First-principles data

With DFT-PBEsol, we obtain for the (110) surface of KF [Fm-3m] (15.0 Å film) an average distance from each atom to its closest neighbor of 2.592 Å, a height difference between the highest and lowest nuclei in the film of 12.97 Å and a min. internuclear distance of 2.546 Å.
Calculations on a neutral Si-on-Ge antisite defect in orthorhombic SiGeO4 [Cmmm] (24-atom cell, μi = μi(pure element)) with DFT-PBE (remark: doubtful) yield a formation enthalpy of -2.94 eV.
Calculations on the tetragonal CaBe2Ge2(100) surface [P4/nmm] (t_film = 6.1 Å) with PBE+D3(BJ) (remark: doubtful: it includes the strain energy of another functional's geometry) yield a surface energy of 1.31 J/m^2.
With DFT-PBE, we obtain for a neutral native O interstitial in tetragonal HfZrSi2O8 [I-4m2] (36-atom cell, μi = μi(pure element)) (remark: doubtful: it includes the strain energy of another functional's geometry) a formation enthalpy of 2.62 eV.
Calculations on a neutral missing N atom in rhombohedral Al3NO3 [R-3m] (56-atom cell, μi = μi(pure element)) with DFT-PBEsol yield a formation enthalpy of 6.10 eV.
With DFT-PBEsol, we obtain for a film, in (001) orientation, of nickel monosilicide (with a thickness of about 11 Å) a work function of 4.47 eV.
With DFT-PBEsol, we obtain for O substituting for N (site 2 of 2) in La2Hf3CN4 [R-3m] (8.33% O) an electronic density of states near the Fermi level (within about 0.4 eV) of 0.244 states/eV per atom.
Calculations on a neutral As vacancy (next to 1 Ga and 3 In) in In2GaAs3 [Cm] (30-atom cell) with DFT-r2SCAN yield a mean outward relaxation of the nearest neighbours around the defect of -0.232 Å and a largest atomic shift in the host crystal of 0.577 Å.
Calculations on the monoclinic calcium metavanadate(110) surface [C2/m] (t_film = 13.8 Å) with DFT-r2SCAN yield an electron affinity of 4.85 eV.
In experiments on SiO2 (amorphous), the electron affinity is 0.9 eV (298 K). With HSE06@PBE, we obtain for the (110) face of orthorhombic tridymite (silica) [C222_1] (t_film = 4.3 Å) an electron affinity of 2.41 eV.
Calculations on the cubic CsKO(110) surface [F-43m] (t_film = 4.7 Å) with HSE06@PBE yield a theoretical minimum vertical band gap of 2.279 eV.
As measured, Bi2Te3 (R-3m) has an electron affinity of 5.2 eV. Calculations on a two-dimensional structure of rhombohedral bismuth telluride [R-3m] (1 ML) with r2SCAN+D3(BJ) yield an electron affinity of 4.23 eV.